[HSE06] an O vacancy with added F near the interface of amorphous La2O3 on amorphous SiO2, 2.4 Å into the amorphous La2O3 from interface 1 (remark: one site in one model; a lower structure may be missing; not checked against measurements): binding energy relative to interstitial F 5.2 Å into amorphous La2O3, bound positive, Fermi level at the amorphous La2O3 valence band edge = 1.09 eV, binding energy (positive if bound) relative to interstitial F 5.2 Å into the amorphous La2O3, Fermi level at mid-gap of amorphous La2O3 = 1.09 eV